{"formula": "gaseous NbCl4⁻", "case": "triplet, anion of: niobium tetrachloride", "xc": "PBE0-D3(BJ)//ωB97X-D3(BJ)", "remark": "the singlet is spin-contaminated, so the true gap is probably about twice this", "relative electronic energy of the singlet (triplet = 0) [eV]": 0.37}
{"formula": "gaseous NbI2⁺", "case": "triplet, cation of: niobium diiodide", "xc": "ωB97M-V//ωB97X-D3(BJ)", "remark": "the singlet is spin-contaminated, so the true gap is probably about twice this", "relative electronic energy of the singlet (triplet = 0) [eV]": 0.33}